Simulation summary

Formula, Case, Method, Remark, Mo–Zn nearest-neighbour bond length for charge +2 [Å]
sphalerite ZnTe, interstitial molybdenum, r2SCAN+rVV10, this charge state isn't settled, 2.70